| compound | space group | system | functional | m$_{h}$* (harmonic average over directions) [m₀] | E$_{strain}$ [meV/atom] | σ (uniaxial, tension positive) [GPa] |
|---|---|---|---|---|---|---|
| wurtzite magnesium telluride | P6$_{3}$mc | +3% uniaxial strain along [1-100], other dimensions held | PBEsol | 0.437 | 4.766 | 1.532 |